Simulation summary

a single Sb adatom at a close-packed step of V(110) | DFT-PBEsol | dNN(V) at the step foot: 2.68 Å | Bader charge at the foot of the step: -0.77 e | unsigned Hirshfeld atomic spin moment at the foot of the step: 0.00 Bohr magnetons